* TaS2 [Pa-3, cubic]: DFT-r2SCAN (remark: doubtful: it includes the strain energy of another functional's geometry) formation energy -0.8 eV atom⁻¹; vs experiment: TaS2 (phase not stated): formation enthalpy = -354 kJ/mol (298.15 K)
* Sr2CoPd3Al4 [P-4m2, tetragonal]: PET-OMat-S (machine-learned potential) formation energy -0.6 eV atom⁻¹
* Zr2Sn [P4/nmm, tetragonal]: PET-MAD-S 1.6 (machine-learned potential) formation energy -0.5 eV atom⁻¹
* NaSrTiBiO6 [F-43m, cubic]: DFT-HSE06 formation energy -2.1 eV atom⁻¹
* SbAl7As8 [Pmm2]: SCAN (remark: doubtful: it includes the strain energy of another functional's geometry) formation energy -0.4 eV atom⁻¹
* Sn4SO7 [R3, rhombohedral]: DFT-HSE06 (remark: doubtful: it includes the strain energy of another functional's geometry) formation energy -1.3 eV atom⁻¹
* In2AlSb3 [Cm]: SevenNet-0 (machine-learned potential) formation energy -0.1 eV atom⁻¹
* Rb2BaIrO4 [P-4m2]: DFT-HSE06 formation energy -1.5 eV atom⁻¹
* ZrPtGe4 [P2/m]: RPA@r2SCAN (remark: doubtful: it includes the strain energy of another functional's geometry) formation energy 0.0 eV atom⁻¹
* Y5ScAl2O2 [Amm2]: DFT-HSE06 formation energy -1.4 eV atom⁻¹
* Cu2InNiF8 [Cmmm, orthorhombic]: DFT (LDA) (remark: doubtful: it includes the strain energy of another functional's geometry) formation energy -2.0 eV atom⁻¹
* In3Al2Ga2N2As5 [Cm]: DFT-PBEsol formation energy -0.2 eV atom⁻¹